C$_{2}$N$_{3}$Nb$_{2}$Ti$_{3}$ [Imm2, #44], -1.5% biaxial strain in the (001) plane by DFT-LDA → mean density of states in a window of roughly ±0.2 eV centred on E$_{F}$ 0.407 states/eV per atom
InGaAl4P6 [C222], +1.5% uniaxial strain along [010] by PBE+D3(BJ) (remark: doubtful) → electron band mass 0.37 m₀